Calculated properties

C₁₀H₈B₂F₂ in P1̄ | r2SCAN+D4 | magnetic moment per atom 0.00 μB/atom
Ca3 N1 in R3̄c | r²SCAN (remark: the magnetic order is undecided) | magnetic moment per atom 0.19 μB/atom
B8 Dy1 Ni2 Pa1 in Pmc2₁ | r²SCAN (remark: 4f moments left out; the magnetic order is undecided) | magnetic moment per atom 0.00 μB/atom
Sr6La3Ga2GeV6O27 in P-31m | r²SCAN (remark: the magnetic order is undecided) | magnetic moment per atom 0.16 μB/atom
Sc3B4S in P-6m2 | r²SCAN | magnetic moment per atom 0.00 μB/atom
hexagonal Sb₂Te | r²SCAN | magnetic moment per atom 0.00 μB/atom
Cu2 Rb1 Te4 V1 in Ama2 | r²SCAN | magnetic moment per atom 0.00 μB/atom
C1 N4 Ti4 V1 in I4/mmm | r²SCAN | magnetic moment per atom 0.00 μB/atom
TiNbMn2Ni4Sb4 in I-4 | r²SCAN | magnetic moment per atom 0.80 μB/atom
As1 Cu6 Se1 in P4mm | r2SCAN+D4 | magnetic moment per atom 0.00 μB/atom
Ir1 Rh1 S4 Tl2 in R3̄m | r2SCAN+rVV10 | magnetic moment per atom 0.00 μB/atom
Al2 Ba3 O5 Te1 in P2₁3 | r²SCAN | magnetic moment per atom 0.00 μB/atom
Cs2Sc(HPO3)2Cl in P-3 | r²SCAN | magnetic moment per atom 0.00 μB/atom
As1 Sb1 Th1 Y1 in R3m | r2SCAN+rVV10 | magnetic moment per atom 0.00 μB/atom
CaLaY2 in R-3m | r²SCAN (remark: the magnetic order is undecided) | magnetic moment per atom 0.11 μB/atom
LaCu2O4 in C2/c | r2SCAN+U (remark: the magnetic order is undecided) | magnetic moment per atom 0.14 μB/atom
Fe7 W6 in R3̄m | r²SCAN | magnetic moment per atom 0.00 μB/atom
pseudo-scheelite CsReO₄ | PBE0 | magnetic moment per atom 0.00 μB/atom
Si2Te in Cmcm | r2SCAN+D4 | magnetic moment per atom 0.00 μB/atom
Se2 Te1 in P3̄m1 | r2SCAN+rVV10 | magnetic moment per atom 0.00 μB/atom
Cu2 O6 Pt1 Sc3 in P3̄m1 | r²SCAN | magnetic moment per atom 0.00 μB/atom
Ag1 Ba1 Sb1 in P6₃/mmc | r²SCAN | magnetic moment per atom 0.00 μB/atom
Ga5 La3 O12 in Pm | HSE06 | magnetic moment per atom 0.00 μB/atom
Co1 Cs2 Na1 Pd3 Te6 in R3̄m | r²SCAN | magnetic moment per atom 0.00 μB/atom